Calculated properties

[PBEsol ΔSCF on HSE06 geometries] GeO2 on (001) germanium, Ge atom (bonded to 2 O at 1.76 to 1.98 Å and 2 Ge at 2.42 to 2.45 Å; 2.4 Å from the defect's centre; 1.0 Å into the Ge from the interface) at interstitial H (charge +1; 1.0 Å into the amorphous GeO2 from the interface) in a stack (remark: atoms' shifts narrowly missed their lab check; one small model of the interface): Ge 2p chemical shift relative to the same atom in the absence of the defect = 0.56 eV, Ge 2p chemical shift due to initial-state effects, relative to the same atom in the defect-free system = 0.68 eV, final-state component of the Ge 2p CLS vs. the same atom in the defect-free cell = -0.12 eV
[r2SCAN ΔSCF on HSE06 geometries] Si0.5Ge0.5 biaxially strained to match the underlying Si(001) substrate, Ge atom (bonded to 1 Si at 2.40 Å and 2 Ge at 2.44 to 2.59 Å; 2.1 Å from the defect's centre; 2.1 Å into the Si0.5Ge0.5 from the interface) at a Si vacancy (charge 0; 0.7 Å into the Si0.5Ge0.5 from the interface) in a stack (remark: atoms' shifts narrowly missed their lab check; one small model of the interface): Ge 2p chemical shift relative to the same atom in the absence of the defect = -0.22 eV